Calculated properties

When LiSrAs [Pnma] is calculated with DFT-PBEsol, the shear modulus (Hill average) is 30.50 GPa, the Young's modulus (Hill average) is 73.59 GPa, the Poisson's ratio (Hill average) is 0.206, the longitudinal speed of sound in a polycrystal is 4.455 km/s, the transverse speed of sound in a polycrystal is 2.710 km/s and the elastic Debye temperature is 315.3 K.
We ran PET-OMAD-S (machine-learned potential) on Ir5In3 [Cmmm, no. 65] and found that its shear modulus (Hill average) is 72.29 GPa, its Young's modulus (Hill average) is 195.5 GPa and its Poisson's ratio (Hill average) is 0.352.
We ran PET-MAD-S 1.6 (machine-learned potential) on Zr2TiIr2RhIn3 [Amm2, no. 38] and found that its shear modulus (Hill average) is 56.43 GPa, its Young's modulus (Hill average) is 149.4 GPa, its highest zone-centre vibration of the computed cell is 238.2 cm⁻¹, its energy of mixing from Zr3Ir2RhIn3 and Ti3Ir2RhIn3 in the P-62m structure is 15.59 meV/atom, its Poisson's ratio (Hill average) is 0.324 and its longitudinal speed of sound in a polycrystal is 4.480 km/s.
We ran DFT-r2SCAN on AgHg2GaSe4 [I-42m] and found that its shear modulus (Hill average) is 15.65 GPa, its Young's modulus (Hill average) is 42.78 GPa, its elastic constant C11 is 67.34 GPa, its elastic constant C12 is 48.16 GPa, its elastic constant C13 is 47.40 GPa and its elastic constant C33 is 62.74 GPa.
We ran PET-OMAD-S (machine-learned potential) on LiLuS2 [I41/amd] and found that its shear modulus (Hill average) is 28.62 GPa, its Young's modulus (Hill average) is 74.11 GPa, its elastic constant C11 is 136.0 GPa, its elastic constant C12 is 31.86 GPa, its elastic constant C13 is 32.34 GPa and its elastic constant C33 is 87.50 GPa.
When Ta2Pt2SiGe [Pm, no. 6] is calculated with MACE-MPA-0 (machine-learned potential), the shear modulus (Hill average) is 49.82 GPa, the Young's modulus (Hill average) is 135.4 GPa, the energy of mixing from TaPtGe and TaPtSi in the P21/m structure is 8.922 meV/atom, the Poisson's ratio (Hill average) is 0.359, the longitudinal speed of sound in a polycrystal is 3.948 km/s and the transverse speed of sound in a polycrystal is 1.851 km/s.
When PtPd2Te6 [R-3] is calculated with PET-MAD-S 1.6 (machine-learned potential), the shear modulus (Hill average) is 22.55 GPa, the Young's modulus (Hill average) is 57.07 GPa, the elastic constant C11 is 105.6 GPa, the elastic constant C12 is 38.76 GPa, the elastic constant C13 is 24.94 GPa and the elastic constant C33 is 35.96 GPa.
When NiSi (nickel monosilicide) [Pmmn, no. 59] is calculated with SevenNet-0 (machine-learned potential) (remark: doubtful: it relaxed to a cell whose proportions differ from the given one's by over 8%), the shear modulus (Hill average) is 31.95 GPa, the Young's modulus (Hill average) is 90.20 GPa, the elastic constant C11 is 164.6 GPa, the elastic constant C12 is 161.5 GPa, the elastic constant C13 is 145.2 GPa and the elastic constant C33 is 376.4 GPa. Experimentally, NiSi (Pnma) has a Young's modulus of 132 GPa (average in polycrystalline thin film).
When In2Al6As6BiSb [Cm, no. 8] is calculated with PET-MAD-S 1.6+D3(BJ) (machine-learned potential), the shear modulus (Hill average) is 30.70 GPa, the Young's modulus (Hill average) is 78.93 GPa, the highest zone-centre vibration of the computed cell is 372.2 cm⁻¹, the energy of mixing from InAl3As3Sb and InAl3As3Bi in the P3m1 structure is 0.319 meV/atom, the Poisson's ratio (Hill average) is 0.285 and the longitudinal speed of sound in a polycrystal is 4.657 km/s.
We ran DFT-r2SCAN on ZrO2 [P42/nmc] (remark: doubtful: two programs disagree under PBEsol) and found that its shear modulus (Hill average) is 73.46 GPa, its Young's modulus (Hill average) is 195.3 GPa, its Poisson's ratio (Hill average) is 0.329, its longitudinal speed of sound in a polycrystal is 6.914 km/s, its transverse speed of sound in a polycrystal is 3.490 km/s and its elastic Debye temperature is 519.0 K. In the lab, ZrO2 (P42/nmc) shows a Young's modulus of 205 GPa (298 K, partially stabilised with 3 mol% Y2O3) and a Poisson's ratio of 0.31 (298 K, partially stabilised with 3 mol% Y2O3). In the lab, ZrO2 (monoclinic, P21/c) shows a shear modulus of 96.5 GPa. In the lab, ZrO2 (phase not stated) shows a longitudinal speed of sound of 7020 m/s (ceramic, sample density 5.70 g/cm3) and a transverse speed of sound of 3660 m/s (ceramic, sample density 5.70 g/cm3).
When TiZnBi [I4/mmm, no. 139] is calculated with PET-OMat-S (machine-learned potential), the shear modulus (Hill average) is 23.54 GPa, the Young's modulus (Hill average) is 62.54 GPa, the elastic constant C11 is 97.06 GPa, the elastic constant C12 is 50.79 GPa, the elastic constant C13 is 40.93 GPa and the elastic constant C33 is 89.37 GPa.
We ran DFT-PBEsol on Mg4PbSe5 [Imm2, no. 44] and found that its shear modulus (Hill average) is 6.32 GPa, its Young's modulus (Hill average) is 18.07 GPa and its Poisson's ratio (Hill average) is 0.429.
When FeCoPt2 [I4/mmm, no. 139] is calculated with EAM (force field), the shear modulus (Hill average) is 60.42 GPa, the Young's modulus (Hill average) is 166.3 GPa, the elastic constant C11 is 292.4 GPa, the elastic constant C12 is 197.8 GPa, the elastic constant C13 is 204.6 GPa and the elastic constant C33 is 235.5 GPa.
When Ti3MoAlCo [Amm2, no. 38] is calculated with EAM (force field), the shear modulus (Hill average) is 33.22 GPa, the Young's modulus (Hill average) is 90.92 GPa, the highest zone-centre vibration of the computed cell is 303.1 cm⁻¹, the energy of mixing from Ti3MoAl2 and Ti3MoCo2 in the Cmmm structure is 11.07 meV/atom, the Poisson's ratio (Hill average) is 0.369 and the longitudinal speed of sound in a polycrystal is 5.364 km/s.
We ran DFT-r2SCAN on AlGaGe4Sb2 [I-4] and found that its shear modulus (Hill average) is 38.91 GPa, its Young's modulus (Hill average) is 95.50 GPa, its energy of mixing from GaGe2Sb and AlGe2Sb in the I-42d structure is 1.049 meV/atom, its Poisson's ratio (Hill average) is 0.227, its Vickers hardness (empirical estimate) is 5.876 GPa and its longitudinal speed of sound in a polycrystal is 4.699 km/s.
When Li8TeSe3O16 [P2, no. 3] is calculated with DFT-PBEsol, the shear modulus (Hill average) is 44.60 GPa, the Young's modulus (Hill average) is 112.5 GPa, the highest zone-centre vibration of the computed cell is 785.3 cm⁻¹, the energy of mixing from Li2TeO4 and Li2SeO4 in the P4122 structure is 4.929 meV/atom, the Poisson's ratio (Hill average) is 0.261 and the longitudinal speed of sound in a polycrystal is 5.881 km/s.